Sc<sub>3</sub>N<sub>2</sub> (P-3m1)
functional: DFT-r2SCAN
CIELAB lightness: 69
CIE 1976 a* coordinate: 3
colour coordinate b*: 26
chroma (C*<sub>ab</sub>): 27

Ca3Pd4Si4 (Immm)
functional: DFT-r2SCAN
CIELAB lightness: 80
CIE 1976 a* coordinate: -2
colour coordinate b*: 5
chroma (C*<sub>ab</sub>): 5

Hf<sub>4</sub>MnIn<sub>3</sub> (P4/mmm)
functional: DFT-r2SCAN
CIELAB lightness: 74
CIE 1976 a* coordinate: 1
colour coordinate b*: 0.00
chroma (C*<sub>ab</sub>): 1

black arsenic
functional: r2SCAN+rVV10
CIELAB lightness: 71
CIE 1976 a* coordinate: -1
colour coordinate b*: -3
chroma (C*<sub>ab</sub>): 3

antiperovskite Ti<sub>3</sub>InC (Pm-3m)
functional: DFT-r2SCAN
CIELAB lightness: 76
CIE 1976 a* coordinate: -1
colour coordinate b*: -10
chroma (C*<sub>ab</sub>): 11

La<sub>5</sub>Ni<sub>2</sub>Ga (I4/mcm)
functional: DFT-r2SCAN
CIELAB lightness: 83
CIE 1976 a* coordinate: -1
colour coordinate b*: 1
chroma (C*<sub>ab</sub>): 2

Zr4N3S (P63/mmc)
functional: DFT-r2SCAN
CIELAB lightness: 89
CIE 1976 a* coordinate: -5
colour coordinate b*: 4
chroma (C*<sub>ab</sub>): 7

Hf<sub>2</sub>Pd<sub>2</sub>Cu<sub>2</sub>InGa (P-4m2)
functional: DFT-r2SCAN
CIELAB lightness: 73
CIE 1976 a* coordinate: 6
colour coordinate b*: 9
chroma (C*<sub>ab</sub>): 11

Pd<sub>5</sub>Sb (C2/m)
functional: DFT-r2SCAN
CIELAB lightness: 83
CIE 1976 a* coordinate: 1
colour coordinate b*: 4
chroma (C*<sub>ab</sub>): 4

Sr<sub>2</sub>Pd<sub>4</sub>AgIn<sub>3</sub> (P-4m2)
functional: DFT-r2SCAN
CIELAB lightness: 83
CIE 1976 a* coordinate: 5
colour coordinate b*: 12
chroma (C*<sub>ab</sub>): 13

BaGaBi<sub>3</sub> (Pmn2<sub>1</sub>)
functional: r2SCAN+rVV10
CIELAB lightness: 76
CIE 1976 a* coordinate: -1
colour coordinate b*: 0.00
chroma (C*<sub>ab</sub>): 1

HfNi<sub>7</sub>As<sub>2</sub> (I4/mmm)
functional: DFT-r2SCAN
CIELAB lightness: 81
CIE 1976 a* coordinate: 0.00
colour coordinate b*: 4
chroma (C*<sub>ab</sub>): 4

SrMg3Zn2 (P6/mmm)
functional: DFT-r2SCAN
CIELAB lightness: 89
CIE 1976 a* coordinate: 3
colour coordinate b*: 2
chroma (C*<sub>ab</sub>): 3

Co<sub>2</sub>RhIr<sub>2</sub> (P-3m1)
functional: DFT-r2SCAN
CIELAB lightness: 89
CIE 1976 a* coordinate: 2
colour coordinate b*: 2
chroma (C*<sub>ab</sub>): 3

Hf2MnFe (P4/mmm)
functional: DFT-r2SCAN
CIELAB lightness: 68
CIE 1976 a* coordinate: 1
colour coordinate b*: -6
chroma (C*<sub>ab</sub>): 6

SrMgIn<sub>2</sub>Ga<sub>2</sub> (P-3m1)
functional: DFT-r2SCAN
CIELAB lightness: 87
CIE 1976 a* coordinate: 2
colour coordinate b*: -2
chroma (C*<sub>ab</sub>): 3

Fe<sub>2</sub>Co<sub>3</sub> (I4/mmm)
functional: DFT-r2SCAN
CIELAB lightness: 75
CIE 1976 a* coordinate: 3
colour coordinate b*: -2
chroma (C*<sub>ab</sub>): 4

Sr2Ni3CuGe4 (P-4m2)
functional: DFT-r2SCAN
CIELAB lightness: 78
CIE 1976 a* coordinate: 3
colour coordinate b*: 16
chroma (C*<sub>ab</sub>): 16

HfNbSi (P4/nmm)
functional: DFT-r2SCAN
CIELAB lightness: 76
CIE 1976 a* coordinate: 3
colour coordinate b*: -3
chroma (C*<sub>ab</sub>): 4

Ba<sub>4</sub>Sn<sub>5</sub>Ge<sub>2</sub> (P2/m)
functional: DFT-r2SCAN
CIELAB lightness: 73
CIE 1976 a* coordinate: 1
colour coordinate b*: 0.00
chroma (C*<sub>ab</sub>): 1

PtBi<sub>3</sub> (P2<sub>1</sub>/m)
functional: r2SCAN+rVV10
CIELAB lightness: 83
CIE 1976 a* coordinate: 1
colour coordinate b*: 4
chroma (C*<sub>ab</sub>): 4

Pt2MnAl (P4/mmm)
functional: DFT-r2SCAN
CIELAB lightness: 73
CIE 1976 a* coordinate: 7
colour coordinate b*: 2
chroma (C*<sub>ab</sub>): 7

Heusler Zr<sub>2</sub>TiAl
functional: DFT-r2SCAN
CIELAB lightness: 77
CIE 1976 a* coordinate: -2
colour coordinate b*: -1
chroma (C*<sub>ab</sub>): 2

Ba<sub>3</sub>Cu<sub>2</sub>Al<sub>9</sub> (Immm)
functional: DFT-r2SCAN
CIELAB lightness: 81
CIE 1976 a* coordinate: -1
colour coordinate b*: -2
chroma (C*<sub>ab</sub>): 2